Computed values

Calculations on Al(acac)3 adsorbed on α-cristobalite SiO2(101) with 4.9 single silanols per nm² (coverage 0.61 × 10¹⁴ cm⁻², molecular state) with r2SCAN+rVV10 yield a surface deformation energy of 0.31 eV, an adsorbate strain energy (distortion/interaction analysis) of 0.11 eV, an adsorbate-slab interaction energy, excluding deformation energies of -1.89 eV and a nonlocal dispersion contribution to the adsorption energy of -0.64 eV.
Calculations on a freestanding 2.99 nm (110) film of CoAl (cobalt monoaluminide) (Pm$\bar{3}$m) (15 atomic layers thick, [001] transport at 300 K, states projected onto atom-centered spheres) with GGA-PBEsol yield a fraction of the ballistic conductance carried by layer 7 from the top (Al/Co) of 5.5 % and a fraction of the ballistic conductance carried by layer 8 from the top (Al/Co) of 5.7 %.
With scalar-relativistic r2SCAN, we obtain for the Rh + Lu system (two neutral atoms in free space) (spin-polarized (unrestricted), lowest state found) a spin-squared expectation value ⟨S²⟩ at 1.4 Å of 0.33, a spin-squared expectation value ⟨S²⟩ at 1.5 Å of 0.23, a spin-squared expectation value ⟨S²⟩ at 1.6 Å of 0.07, a spin-squared expectation value ⟨S²⟩ at 1.8 Å of 0.00 and a spin-squared expectation value ⟨S²⟩ at 2 Å of 0.00.
With ωB97M-V//ωB97X-D3(BJ), we obtain for the gas-phase formation of NbHCl$_{4}$ and BH$_{2}$Cl from NbCl$_{5}$ and BH$_{3}$ via ligand exchange (remark: not checked against measurements) a 298 K reaction enthalpy of -5.2 kJ/mol, a ΔG$_{rxn}$ (100 °C, 1 bar) of -16.0 kJ/mol, a ΔG$_{rxn}$ (200 °C, 1 bar) of -18.9 kJ/mol, a ΔG$_{rxn}$ (300 °C, 1 bar) of -21.9 kJ/mol and a ΔG$_{rxn}$ (400 °C, 1 bar) of -24.8 kJ/mol.
Calculations on the etch step (*Ge)(*GeH)2GeF + HCl(g) → (*Ge)(*GeH)GeClF + *GeH2 (HCl breaking the Ge-Ge chain bond) on Ge(110):H (1 H per top Ge) (1.36 nm² surface cell) with rev-vdW-DF2//r2SCAN+rVV10 (remark: r2SCAN+rVV10 missed its lab check on barriers) yield an activation energy from the adsorbed state of 1.79 eV, an E(TS) − E(separated reactants) of 1.47 eV and a backward barrier of 1.11 eV.
Calculations on the gas-phase dissociative electron attachment e⁻ + SnH3Et → SnH2Et + H⁻ with PBE0-D3(BJ)//ωB97X-D3(BJ) (remark: not checked against measurements) yield a reaction threshold energy from thermochemistry at 0 K of 2.51 eV.
Calculations on the gas-phase reaction ZrCl3(NHtBu) → ZrCl3 + NHtBu with ωB97M-V//PBE0-D3(BJ) (remark: not checked against measurements) yield an enthalpy of bond dissociation at 298 K of 402.5 kJ/mol, a ΔG (298 K, 1 bar) of 347 kJ/mol, a ΔG (500 K, 1 bar) of 307 kJ/mol and a ΔG (700 K, 1 bar) of 268 kJ/mol.
Calculations on a shorted capacitor of tetragonal (P4mm) BaTiO3 (001) between RuO2-ended SrRuO3(001) electrodes (17 cation planes thick, ending in BaO, cubic perovskite SrRuO3 strained to fit the film, abrupt single-domain model, with Ca in place of all the outermost cations at its top interface, at the top electrode) with PBEsol with a finer k-mesh on r2SCAN+rVV10 geometries (remark: the same calculation in r2SCAN+rVV10 missed its lab check; sensitive to spin; a band edge may be pinned at the Fermi level; a band edge is near the Fermi level in r2SCAN+rVV10, so carriers may spill into the film; includes any change in the interface's bonding) yield an electron barrier change ΔΦ$_{n}$ upon polarization switching (away from the electrode minus toward it) of 0.64 eV.
With harmonic transition-state theory on RPBE//rev-vdW-DF2, we obtain for *N$_{2}$H$_{4}$ → *NH$_{2}$NH + *H on NH*-precovered Rh(211), 9.4 NH* nm⁻² (surface cell area 1.07 nm²) (remark: the surface itself rearranges) a log10 k$_{fwd}$ (s⁻¹) at 200 °C of 0.9, a log10 k$_{fwd}$ (s⁻¹) at 300 °C of 2.8, a log10 k$_{fwd}$ (s⁻¹) at 400 °C of 4.2, a log10 of the reverse rate coefficient in s⁻¹ per surface site at 300 °C, for unit coverages of the reacting species of 3.3 and a log10 of the unblocked reaction probability per gas-surface encounter at 300 °C (no blocking by the layer) of -13.8.
Calculations on Fe in an interstitial position in ZrO$_{2}$ (zirconium(IV) oxide) (P4$_{2}$/nmc) with HSE (remark: a lower state may be missing; less sure for a partly filled d or f shell; the host's gap may be too narrow; this method missed its lab check) yield a transition level ε(3+/5+) measured from the VBM of 1.84 eV, a transition level ε(3+/5+) measured down from the CBM of 3.90 eV, a transition level ε(2+/3+) measured from the VBM of 2.42 eV, a transition level ε(2+/3+) measured down from the CBM of 3.32 eV, a transition level ε(+/2+) measured from the VBM of 3.40 eV and a transition level ε(+/2+) measured down from the CBM of 2.34 eV.
Calculations on a single Co adatom on Si(111), with one F on each top Si atom with HSE06//r2SCAN+rVV10 (remark: the same calculation in r2SCAN+rVV10 missed its lab check on barriers; the adatom is metastable, as it's lower once it enters or rearranges the surface; it may sink or react before it hops; it lies within the top layers, so is no ordinary adatom; the program warned about an electronic state; an idealized termination) yield a ΔE$_{hop}$, easy direction of 1.037 eV.
With PBE0-D3(BJ)//ωB97X-D3(BJ), we obtain for the gas-phase electron-impact dissociative ionization (SiF$_{3}$)$_{2}$O + e⁻ → F⁺ + SiF$_{3}$OSiF$_{2}$ + 2e⁻ (parent molecule: hexafluorodisiloxane) (remark: not checked against measurements) a reaction threshold energy from thermochemistry at 0 K of 24.19 eV.
Calculations on Si–N bond scission in Si(CH$_{2}$SiH$_{3}$)(OH)$_{2}$-NHSiH$_{3}$, a molecular model of SiCN, via acidic hydrolysis with H$_{3}$O⁺ in water (1 M etchant, 3 more waters treated explicitly, associative channel) with LC-ωPBE-D3(BJ)/SMD//B3LYP-D4 (remark: this method missed its lab check) yield a relative Gibbs energy of the pre-reactive complex (25 °C, separated reactants as zero) of 24.3 kJ/mol, a G(TS1) − G(separated reactants) for Si–O formation at 25 °C of 43.1 kJ/mol, a relative Gibbs energy of the intermediate adduct (25 °C, separated reactants taken as zero) of 31.1 kJ/mol, a ΔG‡ of the second TS (Si–N scission with H transfer, 25 °C) measured from the separated reactants of 45.5 kJ/mol and a relative Gibbs energy of the post-reaction complex (25 °C, separated reactants as zero) of -23.4 kJ/mol.
With harmonic transition-state theory on optB88-vdW//rev-vdW-DF2, we obtain for (CH₃)₂NNH₂* → N(CH₃)₂* + NH₂* on Ir(111) precovered with 9.7 F atoms/nm² (supercell area of 1.03 nm²) (remark: the same calculation in rev-vdW-DF2 missed its lab check on clean surfaces' barriers; the barrier may be too low, as DFT didn't follow the whole path) a log10 k$_{fwd}$ (s⁻¹) at 200 °C of 6.1, a log10 k$_{fwd}$ (s⁻¹) at 300 °C of 7.4, a log10 k$_{fwd}$ (s⁻¹) at 400 °C of 8.4 and a log10 of the reverse rate coefficient in s⁻¹ per surface site at 300 °C, for unit coverages of the reacting species of 3.3.
With PBEsol ΔSCF on HSE06 geometries, we obtain for an O atom (bonded to 1 Si at 1.63 Å and 2 Hf at 2.20 to 2.26 Å; 2.9 Å from the defect's centre; 0.4 Å into the amorphous SiO2 from the SiO2/HfO2 interface nearest the channel's lower face) at interstitial O (charge -2; 0.8 Å into the amorphous HfO2 from the SiO2/HfO2 interface nearest the channel's lower face) in a stack of HfO2/SiO2 on Si(110) (remark: atoms' shifts narrowly missed their lab check; one small model of the interface; includes a wider rearrangement of the stack) an O 1s core-level shift (CLS) referenced to the mean binding energy within the a-SiO$_{2}$ on the channel's upper side in the absence of the defect of -1.15 eV, an initial-state part of the O 1s shift (relative to the mean line inside the amorphous SiO2 on the channel's upper face without the defect) of -0.60 eV and a final-state (screening) part of the O 1s shift (relative to the mean line inside the amorphous SiO2 on the channel's upper face without the defect) of -0.55 eV.
Calculations on OH⁻-mediated Si–N bond breaking in the Si(OH)$_{3}$-NH$_{2}$ cluster model of silicon nitride in water (no further explicit waters, etchant at 1 mol/L, associative path) with LC-ωPBE-D3(BJ)/SMD//B3LYP-D4 (remark: this method missed its lab check; in ωB97M-V/SMD it lies below a neighboring minimum, so is no barrier from that side; with so few waters the separated reactants lie too high, so the etchant seems too reactive) yield a free energy of the second transition state (Si–N bond breaking) relative to the isolated reactants at 25 °C of -13.5 kJ/mol.
With RPBE + Boltzmann transport with electron-phonon scattering, we obtain for Heusler Ni$_{2}$ScAl (remark: the same calculation in r2SCAN missed its lab check) a phonon-limited electrical resistivity at 295 K of 14.1 μΩ-cm and an electron mean free path λ at 295 K, from the ρλ product and the phonon-limited resistivity of 6.48 nm.
With r²SCAN, we obtain for an In atom (neighbours O at 2.13, 2.14, 2.16, 2.22 and 2.25 Å; H at 1.87 Å; nearest metal Ga at 3.07 Å; 1.87 Å from the defect) at interstitial H (charge -1; as H on metal; nearest metals In at 1.9 Å, In at 2.0 Å, In at 2.8 Å, In at 3.1 Å and In at 3.4 Å) in amorphous mixed oxide of indium, gallium and zinc in the atomic proportions 2:2:1 (remark: not checked against measurements; a learned potential made the glass; usually not the lowest form at this charge; without the cell's charged background, about 0.2 eV higher per unit of positive charge; with the core hole its sign may differ) a ΔE$_{B}$(In 1s, initial state) with respect to the pristine-film In average of -0.42 eV and an In 1s BE shift (initial state only, same atom, defective minus pristine) of -0.08 eV.
Calculations on the Al-terminated θ-CuAl2(110) / 11.5 N atoms per nm² / Al2-terminated θ-CuAl2(110) junction (listed from the bottom up, close-packed rows parallel) with r²SCAN (remark: this method missed its lab check; an idealized interface; the parted faces rebuild) yield a W$_{sep}$,min of 1.32 J/m2.
With r²SCAN, we obtain for Cl bound to the Ni vacancy in NiSi (nickel monosilicide) (Pnma) (5 Ni and 1 Si neighbouring Cl, after migration of one Si from its own sublattice to that of Ni) (remark: not checked against measurements; the small cell strains the interstitial, raising its energy) an E$_{b}$ of interstitial Cl to the vacancy (no ZPE, E$_{b}$ > 0 for attraction) of 2.08 eV and an E$_{b}$ of interstitial Cl to the vacancy (with ZPE, E$_{b}$ > 0 for attraction) of 2.07 eV.
Calculations on an O atom (of a hydroxyl; neighbours Ga at 1.87 Å (which has 4 O), Zn at 1.98 Å (4 O); H at 0.987 Å; 0.99 Å from the defect) at interstitial H (charge +1; as a hydroxyl; nearest metals Zn at 2.4 Å, Ga at 2.4 Å, In at 2.4 Å, Ga at 2.8 Å and In at 2.8 Å) in amorphous mixed oxide of indium, gallium and zinc in the atomic proportions 1:2:1 with r2SCAN with half a core hole (remark: such values missed their lab check; a learned potential made the glass) yield an O K-edge NEXAFS onset shift referenced to the same atom without the defect of 1.95 eV and a ΔE$_{centroid}$ (O K-edge XAS, relative to the same atom without the defect) of 1.42 eV.
Calculations on methoxo(methyl)bis(methylcyclopentadienyl)hafnium adsorbed on a full inhibitor layer of bis(dimethylamino)dimethylsilane (bound by SiMe2(NMe2)2 → SiC6H17N2* + ½ H2; 1.9 per nm²) on clean Ru(0001) (cell footprint 1.57 nm², gas pressure set to 10 Pa) with transition-state theory on rev-vdW-DF2//r2SCAN+rVV10 (remark: not checked against measurements; with estimated vibrations) yield a log10 of the fractional coverage of physisorbed or chemisorbed intact molecules in equilibrium with the gas at 250 °C, not counting reactions of -9.0.
Calculations on gaseous PtBr2(CO)2 (name: dibromodicarbonylplatinum) with ωB97X-D3(BJ) yield a zero point energy (ZPE) of 0.515 eV, a lowest harmonic vibrational wavenumber of 64 1/cm and a highest harmonic frequency of 2270 1/cm.
Calculations on an extra W atom in amorphous Ir45Ta55 (relaxed from the largest voids, mean over sites) with r²SCAN (remark: this method missed its lab check; a learned potential made the glass; single hops understate the barrier to diffusion) yield a smallest single-jump activation barrier of 1.62 eV.